Computed values

r2SCAN+SOC run on Ba2Rh (P-3m1) (remark: doubtful: it includes the strain energy of another functional's geometry) finished: formation energy = -0.18 eV per atom
HSE06 run on Ta7Ru6B8 (P6/m), Ga substituting for B (6-fold site), 1-in-16 replacement finished: average DOS within approximately ±0.4 eV of the Fermi level = 0.302 states/eV per atom
HSE06 run on ScSeS (C2/m) finished: computed band gap = 0.93 eV
HSE06 run on Ga3Al3P5Sb (Cm), neutral interstitial Al, 36-atom cell, μ_i = μ_i(pure element) (remark: doubtful: it includes the strain energy of another functional's geometry) finished: defect formation energy = 3.83 eV